[PBEsol] Ti2MoAl [P4/mmm]: calculated band-gap energy = 0.00 eV
[PBEsol+DMFT] (100)-oriented tetragonal Ta2NiO6 surface [#136], 4.7 Å thick film: calculated band-gap energy = 3.33 eV
[PBEsol] MnPd3Ga2 [P4/mmm], (110) surface, 8.9 Å film: calculated band-gap energy = 0.00 eV
[HSEsol] (110)-oriented orthorhombic Sb2OS2 surface [#36], 7.4 Å thick film: calculated band-gap energy = 2.88 eV
[HSE06] WMn2Ga [Fm-3m], (110) surface, 4.1 Å film: calculated band-gap energy = 0.00 eV
[PBEsol+SOC] (11-20)-oriented hexagonal USi2 surface, 10.0 Å thick film (remark: doubtful): calculated band-gap energy = 0.00 eV
[LDA] (110)-oriented tetragonal InTa3 surface [#123], 12.1 Å thick film: calculated band-gap energy = 0.00 eV
[SOGGA] (101)-oriented tetragonal Au4Ti surface [#87], 13.5 Å thick film: calculated band-gap energy = 0.00 eV
[HSE12s] (100)-oriented orthorhombic TaSr2RbO5 surface [#71], 8.0 Å thick film: calculated band-gap energy = 3.74 eV
[mBEEF] (100)-oriented tetragonal Rb2PBr5 surface [#107], 15.4 Å thick film: calculated band-gap energy = 2.82 eV
[LDA] (110)-oriented cubic CoRuZrHf surface [#216], 6.7 Å thick film: calculated band-gap energy = 0.00 eV
[PBEsol] (010)-oriented monoclinic Zr6C5O surface [#12], 9.9 Å thick film: calculated band-gap energy = 0.00 eV